First-principles data

trigonal Al3InN9Sc3Y2 (P31m)
functional: PBEsol
effective mass of electrons: 0.37 m_0

Ga2InAlO6 (Cm)
functional: PBE
effective mass of electrons: 0.23 m_0

Al5In3P3As2Sb3 (Pm)
functional: mBJ
effective mass of electrons: 0.16 m_0

CdZn3O4 (Pm)
functional: revPBE+D3(BJ)
effective mass of electrons: 0.10 m_0

monoclinic GeSe2Sn (P2_1/m), sheet, 1-layer
functional: LDA
effective mass of electrons: 0.22 m_0

monoclinic Bi3SbSe3Te3 (Cm), sheet, 1-layer
functional: r²SCAN+D3(BJ)
effective mass of electrons: 0.12 m_0

monoclinic magnesium zinc oxide (MgZn4O5) (Cm)
functional: PBEsol
effective mass of electrons: 0.18 m_0

Mg2Ge2AsP3 (C2)
functional: LAK
remark: doubtful
effective mass of electrons: 0.70 m_0